transition-state theory on r²SCAN+rVV10 run on bare W(110), reaction [CH3S]* + HfCp(NMe2)3 → NMe2* + [CH3S]Hf(C5H5)(NMe2)2 (HfCp(NMe2)3 = (cyclopentadienyl)tris(dimethylamido)hafnium) at a full inhibitor layer of methanethiol (bound by MeSH → CH3S* + ½ H2; 8.1 per nm²), less one molecule per cell,, 1.48 nm² cell, gas at 10 Pa (remark: not checked against measurements; from a constrained structure, not a true saddle; the reference layer relaxed to a lower form; with estimated vibrations) finished: log10 of the first-order pre-exponential factor for reaction of the adsorbed species in s⁻¹ at 250 °C = 8.2, log10(k/s⁻¹) from the adsorbed state at 250 °C = -40.7
r2SCAN run on interstitial H in amorphous In-Ga oxide (In:Ga = 3:1), 180-atom sample no. 8 (remark: a learned potential made the glass; not checked against measurements) finished: mean ΔE over all O sites (reference: most stable form found), charge +1 = 1.05 eV, σE over all O sites, q = +1 = 0.42 eV